First-principles data

C20H16N2O [P-1] | r2SCAN+rVV10 | density of states effective mass for electrons 11 m_0 | CB effective density of states at room temperature 8.6e+20 cm⁻³ | energy separation to the next conduction band 0.19 eV | effective mass of holes 7.7 m_0 | m*_DOS,h 6.3 m_0 | valence-band effective DOS at room temperature 4e+20 cm⁻³
FeSe2 [Pa-3] | r²SCAN | density of states effective mass for electrons 0.33 m_0 | CB effective density of states at room temperature 4.9e+18 cm⁻³ | energy separation to the next conduction band 0.93 eV | effective mass of holes 6.5 m_0 | m*_DOS,h 19 m_0 | valence-band effective DOS at room temperature 2.1e+21 cm⁻³
ordered Ba₀.₅Ca₀.₅Te [P6₃/mmc, #194] | r2SCAN+rVV10 | density of states effective mass for electrons 1.2 m_0 | CB effective density of states at room temperature 3.2e+19 cm⁻³ | energy separation to the next conduction band 0.57 eV | effective mass of holes 0.42 m_0 | m*_DOS,h 0.59 m_0 | valence-band effective DOS at room temperature 1.1e+19 cm⁻³
C₆H₁₀CoO₆ [C2/c, #15] | r2SCAN+U+rVV10 | density of states effective mass for electrons 15 m_0 | CB effective density of states at room temperature 1.4e+21 cm⁻³ | E(next same-spin CB) − E(lowest CB) 0.00 eV | effective mass of holes 20 m_0 | m*_DOS,h 17 m_0 | valence-band effective DOS at room temperature 1.7e+21 cm⁻³
Cu₂Y₂O₅ [Pna2₁, #33] | r²SCAN | density of states effective mass for electrons 11 m_0 | CB effective density of states at room temperature 9e+20 cm⁻³ | E(next same-spin CB) − E(lowest CB) 0.00 eV | effective mass of holes 12 m_0 | m*_DOS,h 11 m_0 | valence-band effective DOS at room temperature 8.7e+20 cm⁻³
Cs2RbPbBr5 [Immm] | r2SCAN+rVV10 | density of states effective mass for electrons 1.9 m_0 | CB effective density of states at room temperature 6.5e+19 cm⁻³ | energy separation to the next conduction band 0.72 eV | effective mass of holes 0.57 m_0 | m*_DOS,h 2.0 m_0 | valence-band effective DOS at room temperature 7.1e+19 cm⁻³
BaLiKF₄ [Cmcm, #63] | r²SCAN | density of states effective mass for electrons 0.59 m_0 | CB effective density of states at room temperature 1.1e+19 cm⁻³ | energy separation to the next conduction band 0.50 eV | effective mass of holes 3.9 m_0 | m*_DOS,h 6.6 m_0 | valence-band effective DOS at room temperature 4.3e+20 cm⁻³
C₁₀H₁₆ClNO₄ [P2₁/m, #11] | r2SCAN+rVV10 | density of states effective mass for electrons 6.3 m_0 | CB effective density of states at room temperature 4e+20 cm⁻³ | energy separation to the next conduction band 0.00 eV | effective mass of holes 2.9 m_0 | m*_DOS,h 8.7 m_0 | valence-band effective DOS at room temperature 6.5e+20 cm⁻³
InScAg₂S₄ [I4̄, #82] | r²SCAN | density of states effective mass for electrons 0.41 m_0 | CB effective density of states at room temperature 6.5e+18 cm⁻³ | energy separation to the next conduction band 0.77 eV | effective mass of holes 3.2 m_0 | m*_DOS,h 6.7 m_0 | valence-band effective DOS at room temperature 4.3e+20 cm⁻³
NpTlRb₂O₆ [I4/mmm, #139] | r²SCAN | density of states effective mass for electrons 48 m_0 | CB effective density of states at room temperature 8.4e+21 cm⁻³ | energy separation to the next conduction band 0.66 eV | effective mass of holes 2.6 m_0 | m*_DOS,h 8.7 m_0 | valence-band effective DOS at room temperature 6.4e+20 cm⁻³
PaMgLiS₄ [Imma, #74] | r²SCAN | density of states effective mass for electrons 7.9 m_0 | CB effective density of states at room temperature 5.5e+20 cm⁻³ | energy separation to the next conduction band 0.04 eV | effective mass of holes 1.7 m_0 | m*_DOS,h 5.2 m_0 | valence-band effective DOS at room temperature 3e+20 cm⁻³
Bi₃InBa₃ [Cmce, #64] | r2SCAN+rVV10 | density of states effective mass for electrons 0.42 m_0 | CB effective density of states at room temperature 6.8e+18 cm⁻³ | energy separation to the next conduction band 0.35 eV | effective mass of holes 0.41 m_0 | m*_DOS,h 0.50 m_0 | valence-band effective DOS at room temperature 8.9e+18 cm⁻³
CeBr₄ [P2/c, #13] | r2SCAN+rVV10 | density of states effective mass for electrons 43 m_0 | CB effective density of states at room temperature 7.1e+21 cm⁻³ | energy separation to the next conduction band 0.00 eV | effective mass of holes 2.5 m_0 | m*_DOS,h 5.7 m_0 | valence-band effective DOS at room temperature 3.4e+20 cm⁻³
C₁₃H₁₆O [Cc, #9] | r2SCAN+rVV10 | density of states effective mass for electrons 4.6 m_0 | CB effective density of states at room temperature 2.5e+20 cm⁻³ | energy separation to the next conduction band 0.00 eV | effective mass of holes 5.9 m_0 | m*_DOS,h 8.4 m_0 | valence-band effective DOS at room temperature 6.1e+20 cm⁻³
C₁₈H₁₂Cl₂N₂O [P1̄, #2] | r2SCAN+rVV10 | density of states effective mass for electrons 5.2 m_0 | CB effective density of states at room temperature 3e+20 cm⁻³ | energy separation to the next conduction band 0.18 eV | effective mass of holes 12 m_0 | m*_DOS,h 8.6 m_0 | valence-band effective DOS at room temperature 6.4e+20 cm⁻³
(H3O)Cl·5H2O [Pbcm] | r2SCAN+rVV10 | density of states effective mass for electrons 0.49 m_0 | CB effective density of states at room temperature 8.6e+18 cm⁻³ | energy separation to the next conduction band 0.30 eV | effective mass of holes 12 m_0 | m*_DOS,h 16 m_0 | valence-band effective DOS at room temperature 1.6e+21 cm⁻³
RbNp(PO4)2 [C2/m] | r²SCAN | density of states effective mass for electrons 7.5 m_0 | CB effective density of states at room temperature 5.1e+20 cm⁻³ | E(next same-spin CB) − E(lowest CB) 0.06 eV | energy offset to the CBM of the other spin channel 0.64 eV | effective mass of holes 11 m_0 | m*_DOS,h 6.8 m_0
ZrSrO₃ [P4/mbm, #127] | r²SCAN | density of states effective mass for electrons 1.1 m_0 | CB effective density of states at room temperature 3e+19 cm⁻³ | energy separation to the next conduction band 0.00 eV | effective mass of holes 1.7 m_0 | m*_DOS,h 3.2 m_0 | valence-band effective DOS at room temperature 1.4e+20 cm⁻³
BaAlSi5O2N7 [P1] | r²SCAN | density of states effective mass for electrons 0.56 m_0 | CB effective density of states at room temperature 1e+19 cm⁻³ | energy separation to the next conduction band 0.33 eV | effective mass of holes 1.9 m_0 | m*_DOS,h 2.0 m_0 | valence-band effective DOS at room temperature 7.1e+19 cm⁻³
Pb2As3O6Br [P21/m] | r²SCAN | density of states effective mass for electrons 1.5 m_0 | CB effective density of states at room temperature 4.4e+19 cm⁻³ | energy separation to the next conduction band 0.04 eV | effective mass of holes 3.4 m_0 | m*_DOS,h 5.2 m_0 | valence-band effective DOS at room temperature 2.9e+20 cm⁻³
Rb2BeH4 [Pnma] | r²SCAN | density of states effective mass for electrons 1.7 m_0 | CB effective density of states at room temperature 5.3e+19 cm⁻³ | energy separation to the next conduction band 0.00 eV | effective mass of holes 3.8 m_0 | m*_DOS,h 8.3 m_0 | valence-band effective DOS at room temperature 6e+20 cm⁻³
MgV3(P2O7)2 [P21/c] | r2SCAN+U | density of states effective mass for electrons 0.56 m_0 | CB effective density of states at room temperature 1.1e+19 cm⁻³ | E(next same-spin CB) − E(lowest CB) 0.27 eV | m*_DOS,h 18 m_0 | valence-band effective DOS at room temperature 1.9e+21 cm⁻³ | energy separation to the next valence band of the same spin 0.01 eV
Cs2TmNpSe4 [P2/m] | r2SCAN+rVV10 | density of states effective mass for electrons 0.57 m_0 | CB effective density of states at room temperature 1.1e+19 cm⁻³ | E(next same-spin CB) − E(lowest CB) 0.00 eV | energy offset to the CBM of the other spin channel 0.21 eV | effective mass of holes 0.85 m_0 | m*_DOS,h 1.5 m_0
C₁₁H₁₅N₃O₄S [P1̄, #2] | r2SCAN+rVV10 | density of states effective mass for electrons 6.8 m_0 | CB effective density of states at room temperature 4.4e+20 cm⁻³ | energy separation to the next conduction band 0.06 eV | effective mass of holes 6.3 m_0 | m*_DOS,h 6.0 m_0 | valence-band effective DOS at room temperature 3.7e+20 cm⁻³